Formula & Symmetry & System & Functional & Remark & Result \\
\hline
TaIr$_2$ & Cmcm & - & DFT-PBEsol & - & electronic DOS in a window of about ±0.2 eV centered on the Fermi energy 0.615 states/eV per atom \\
Y$_4$TiP$_5$ & I4/m & - & DFT-HSE06 & - & electronic DOS in a window of about ±0.2 eV centered on the Fermi energy 0.206 states/eV per atom \\
NbSiC$_2$ & R3m & with the lattice vectors of TiSiC$_2$ & DFT-PBEsol & - & electronic DOS in a window of about ±0.2 eV centered on the Fermi energy 0.425 states/eV per atom; average Fermi velocity 3.573 10⁵ m/s \\
Y$_2$CuZn$_4$Ga$_3$ & P-4m2 & (100) in-plane biaxial strain of -1% & r2SCAN+SOC & doubtful & electronic DOS in a window of about ±0.2 eV centered on the Fermi energy 0.305 states/eV per atom \\
CaPtInSn & Cmc2$_1$ & P = 2 GPa & DFT-r2SCAN & - & electronic DOS in a window of about ±0.2 eV centered on the Fermi energy 0.320 states/eV per atom; Voigt–Reuss–Hill shear modulus 40.94 GPa; isotropic Young's modulus in the Voigt–Reuss–Hill (VRH) scheme 106.2 GPa; Poisson's ratio from the Hill-averaged bulk and shear moduli 0.297; polycrystalline longitudinal elastic wave velocity v$_l$ 4.009 km s⁻¹; polycrystalline transverse sound velocity 2.155 km s⁻¹ \\
EuCu$_2$Si$_2$ & I4/mmm & P = 8 GPa & DFT-PBEsol & - & electronic DOS in a window of about ±0.2 eV centered on the Fermi energy 1.252 states/eV per atom; spin polarisation near the Fermi level 76.30 %; highest spin magnetic moment among all atomic sites 6.364 μB \\
discandium carbide & P-3m1 & (0001) in-plane biaxial strain of -2.25% & DFT (LDA) & - & electronic DOS in a window of about ±0.2 eV centered on the Fermi energy 0.848 states/eV per atom; average Fermi velocity 2.215 10⁵ m/s; avg. in-plane stress (+ = tension) -6.307 GPa \\
Sr$_6$Pt$_2$Au & P-31m & +2.4% equibiaxial strain in (0001), other strain components zero & DFT-PBEsol & doubtful: the k-mesh, or the interpolation on it, may be too coarse & electronic DOS in a window of about ±0.2 eV centered on the Fermi energy 0.534 states/eV per atom \\